Simulation summary

## reaction 5/3 Ni2Al3(s) + NiCl2(g) → 2/3 AlCl3(s) + 13/3 NiAl(s)
rev-vdW-DF2 results
remark: this method missed its lab check, putting depositions too far uphill
electronic energy change of the reaction, ΔE: -4.76 eV
ΔG at 200 °C with each gas at 1 bar: -3.83 eV
ΔG at 300 °C with each gas at 1 bar: -3.65 eV
ΔG at 400 °C with each gas at 1 bar: -3.47 eV

## tetragonal germanium dioxide, tungsten at the germanium position, charge +1, spin 1/2, about D2h symmetry, nucleus: W with 6 O at 1.92 to 1.94 Å, part of the defect and with the most spin
HSE06 results
remark: transition-metal guests' couplings missed their lab check; much of the isotropic part may be the PAW potential's error; the PAW potential made test molecules' isotropic parts too large; the orbital term is left out, and may be large; the isotropic part lacks core polarization; in a test radical the isotropic part was over 25% off the all-electron value
tungsten-183 principal hyperfine parameter of least magnitude: -51.8 MHz
¹⁸³W hyperfine tensor principal value of intermediate magnitude: -57.9 MHz
¹⁸³W hyperfine coupling A_zz (principal component with the largest absolute value): -156 MHz